First-principles data

Q: What does LAK on r2SCAN geometries give for an H atom (neighbours In at 1.71 Å (which has 3 O); nearest O at 2.25 and 2.52 Å) at interstitial H (charge -1; as H on metal; nearest metals In at 1.7 Å, In at 2.5 Å, In at 3.1 Å, In at 3.3 Å and In at 3.4 Å) in amorphous ternary oxide containing indium and zinc in a mole ratio of 5 to 1 (remark: such values missed their lab check, which had only other elements; a learned potential made the glass; usually not the lowest form at this charge; includes a lasting rearrangement of the glass)?
A: The ²H C_Q is 0.075 MHz and the asymmetry parameter η of the electric field gradient tensor is 0.04.